Calculated properties

We ran GGA-PBE on ordered Sn$_{0.25}$Ge$_{0.25}$Si$_{0.5}$O$_2$ (space group P1, #1) and found that its density is 2.538 g/cm³, its mean distance to the nearest neighbour is 1.687 Å, its lattice constant a is 5.196 Å, its lattice constant b is 7.305 Å, its lattice constant c is 7.476 Å and its mean distance from Ge to its 4 nearest neighbours is 1.761 Å.

We ran r2SCAN+rVV10 on a sheet of Li4OI2 (space group I4/mmm) (2 layers) and found that its ionization potential is 6.29 eV.